Task: estimate the DFT (r2SCAN) result for MoVEu2O8 (I-4).
Answer: volume 13.2 Å³ per atom